First-principles data

r2SCAN+rVV10 gives monoclinic P21/c ZrO2 doped with 6.25% Ti on the cation sites (in-plane lattice fixed to the polar phase's (111) plane at 0% biaxial strain, most stable orientation of this phase, one Zr30Ti2O64 special quasirandom structure) (remark: the monoclinic phase is strongly distorted) a volume/cation of 35.28 Å³ and an average in-plane normal stress, (σ_1 + σ_2)/2, tension positive of 2.7 GPa.
transition-state theory on r2SCAN+rVV10 gives tetrakis(dimethylamido)hafnium adsorbed on a full inhibitor layer of (dimethylamino)trimethylsilane (bound by SiMe3(NMe2) + H* → SiC3H9* + C2H7N; 3.0 per nm²) on hydroxylated m-ZrO2(-111) with 4.5 × 10¹⁴ bridging OH/cm² (supercell area of 1.33 nm²) (remark: not checked against measurements; with estimated vibrations) a lg(k_des/s⁻¹), molecular desorption, T = 150 °C of 12.1.
DFT (PBEsol) predicts that wurtzite Ga0.75Sc0.25N alloyed with Al at 8.33% of the cation sites (fully relaxed Ga32Sc12Al4N48 supercell, one special quasi-random structure) has a lattice constant a of 3.264 angstrom and a c-axis lattice parameter of 5.175 angstrom.
r2SCAN with HSE06 band edges gives a Zr atom occupying a Hf lattice site in m-hafnium oxide (remark: a charge may not be stable; a further charge may be stable) a lower limit of the stable charge states of -2 e.
DFT (PBEsol) gives Si on Mo's site at the 1/2⟨111⟩ 71° mixed dislocation in Mo in Im-3m (Burgers vector 1/2⟨111⟩, line along ⟨111⟩, glide plane (110), one defect per 8.1 Å of line) a shortest bond length of Si at the dislocation core of 2.43 angstrom, a Löwdin charge on Si at the dislocation core of -0.31 e, a distance of the lowest-energy site from the dislocation core centre of 1.3 angstrom and a Voronoi excess volume of its most favourable core site before segregation of -3.4 %.
r2SCAN meta-GGA predicts that a native O interstitial complexed with a Hf atom occupying an In lattice site in IGZO in P2/m, no. 10 (ordered cations, ground-state configuration in each charge state) (remark: its two charges lie on unlike sites or axes; not checked against measurements) has a (+1/−1) CTL above the VBM of 1.42 eV, a shift per unit pressure of the (+1/-1) defect level measured from the valence band edge, E_T − E_V of -24 meV/GPa and a pressure dependence of the (+1/-1) level depth below E_C, d(E_C − E_T)/dP of 44 meV/GPa.
rev-vdW-DF2 predicts that CH3CH2CH2CH2 on the Ni/Si-terminated (111) surface of NiSi has a net atoms-in-molecules (AIM) charge of the adsorbate of -0.61 e, a ΔΦ_ads at an area of 1.16 nm² per adsorbate of -0.39 eV and a highest harmonic vibrational frequency of the adsorbate of 3003 cm⁻¹.
ωB97M-V/SMD//B3LYP-D4 predicts that the H3PO4-assisted attack of water on Si(OH)3-OAl(OH)2(H2O) (a cluster representing aluminum silicate) that breaks the Si–O bond in aqueous solution (associative attack at 1 molar etchant, with 3 more water molecules included explicitly) (remark: this method missed its lab check; includes the metal's uptake of water; the metal may hold too few waters; forms with a further bridge, which can be much lower, were left out) has a G_rel of the reactant complex (RC) at 25 °C, with the infinitely separated reactants set to zero of -16.5 kJ/mol, a relative Gibbs energy of TS1 (Si-O formation, 25 °C, separated reactants taken as zero) of 44.4 kJ/mol, a free energy of intermediate 1 (adduct) at 25 °C with respect to the separated reactants of 43.9 kJ/mol, a Gibbs free energy of the second intermediate (adduct) relative to the separated reactants at 25 °C of 50.6 kJ/mol, a Gibbs free energy change at 25 °C from the isolated reactants to the third transition state (transfer of hydrogen) of 54.7 kJ/mol and a Gibbs free energy change for forming the third intermediate (adduct) from the isolated reactants at 25 °C of 54.3 kJ/mol.
r2SCAN+rVV10 gives the reaction Cl* + H* → HCl(g) (recombinative desorption; both atoms leave one Ge atom) with both atoms from the first of two neighbouring top atoms that aren't dimerised (GeH-Cl and GeH-H) on otherwise H-covered Ge(001)-2×1, strained by +1.5% in its plane (2.64 nm² cell) a ZPE correction to E_a of -0.10 eV and a change in the reaction energy on including ZPE, with the products fully separated of -0.06 eV.
r2SCAN on r2SCAN+rVV10 geometries gives one Kr atom in a-Al2O3 (remark: not checked against measurements; a learned potential made the glass; in some cells the gas only turns or shifts at the saddle, or one of the path's saddles is unconfirmed, so the barrier may be too low, or a lower path may be missing, or the top is approximate, as no saddle converged) a gas permeation barrier, taken as the maximum insertion energy along the easiest path through the glass with respect to the free gas (median of 5 supercells) of 6.81 eV and an energy barrier for diffusion along the easiest path through the glass (highest point minus lowest-energy site, median of 5 supercells) of 4.68 eV.
rev-vdW-DF2//PBE0-D3(BJ) gives the gas-phase reaction Al(N(CH3)2)2Cp → Al(CH3NCH2)Cp + HN(CH3)2 (remark: the same calculation in ωB97M-V missed its lab check on main-group barriers; the saddle lies below the separated products) an enthalpy barrier at 298 K for one step of 189.0 kJ/mol.
r2SCAN meta-GGA predicts that a Ga atom (bonded to 4 O at 1.85 to 1.93 Å) in amorphous oxide with a metal composition of In:Ga:Zn = 2:1:1 (undefected host, quenched structure no. 4) (remark: such values missed their lab check; a learned potential made the glass) has a ⁷¹Ga C_Q of 14.4 MHz and an electric field gradient asymmetry parameter of 0.65.